{"compound": "beta-Ge3N4", "system": "(0001) surface plane, 6.2 Å film", "method": "PBE0@PBE", "theoretical direct gap Eg,dir [eV]": 2.845}